Calculations on one Co atom adsorbed on clean p(2×2)-reconstructed Si(100) with asymmetric dimers with HSE06+D3(BJ)//r2SCAN+rVV10 (remark: the same calculation in r2SCAN+rVV10 missed its lab check on metal adatoms; the adatom is metastable, as it's lower once it enters or rearranges the surface; it lies within the top layers, so is no ordinary adatom; D3's coefficients switch near this geometry) yield an adatom adsorption energy E_ads (gas-phase atom as zero, negative if bound) of -1.921 eV.
With r2SCAN+rVV10, we obtain for the Co monomer on a monolayer of Ru strained pseudomorphically to Ta(110) (remark: this method missed its lab check on metal adatoms; it's partly embedded in the top layer; functionals disagree on its spin; the slab's magnetism may be an artefact; the clean slab's structure differs between functionals; the added element's arrangement is assumed) an adatom adsorption energy E_ads (gas-phase atom as zero, negative if bound) of -4.394 eV.
With RPBE, we obtain for a single Rh adatom on a (1×1) Rh monolayer on Ru(0001) (remark: the same calculation in r2SCAN+rVV10 missed its lab check on metal adatoms; the added element's arrangement is assumed) an adatom adsorption energy E_ads (gas-phase atom as zero, negative if bound) of -3.651 eV.
With HSE06+D3(BJ)//r2SCAN+rVV10, we obtain for a single Zr adatom on monolayer MoS2 (remark: the same calculation in r2SCAN+rVV10 missed its lab check on metal adatoms; the adatom is metastable, as it's lower once it enters or rearranges the surface) an adatom adsorption energy E_ads (gas-phase atom as zero, negative if bound) of -3.278 eV.
Calculations on a single Ni adatom on a (1×1) Ni monolayer on Co(0001) with RPBE (remark: the same calculation in r2SCAN+rVV10 missed its lab check on metal adatoms; the added element's arrangement is assumed) yield an adatom adsorption energy E_ads (gas-phase atom as zero, negative if bound) of -3.023 eV.
Calculations on a single Pd adatom on Mo(110) with RPBE (remark: the same calculation in r2SCAN+rVV10 missed its lab check on metal adatoms) yield an adatom adsorption energy E_ads (gas-phase atom as zero, negative if bound) of -3.770 eV.
With rev-vdW-DF2, we obtain for a single P adatom on graphene (remark: not checked against measurements; functionals disagree on its spin) an adatom adsorption energy E_ads (gas-phase atom as zero, negative if bound) of -0.157 eV.
With r2SCAN+rVV10, we obtain for a single Ru adatom on W(110) with 0.25 ML Pd substituted into the top layer (remark: this method missed its lab check on metal adatoms; a lower site may have been missed; the added element's arrangement is assumed) an adatom adsorption energy E_ads (gas-phase atom as zero, negative if bound) of -6.558 eV.